- the reaction Co(CO)4* → Co(CO)3* + CO* on Co/Si-terminated CoSi(100) precovered with 2.6 N(CH3)2 per nm², 1.17 nm² cell: r2SCAN+rVV10//rev-vdW-DF2 (remark: the same calculation in rev-vdW-DF2 missed its lab check on clean surfaces' barriers; the energy of spin polarization is rev-vdW-DF2's; an adsorbed state may be short-lived; it may split as it lands; the barrier may be too high, as the path starts above the reactants' lowest state; the saddle is mainly another motion than the bond's breaking; the slab's lower magnetic state isn't used) transition-state energy relative to the adsorbed reactant 0.40 eV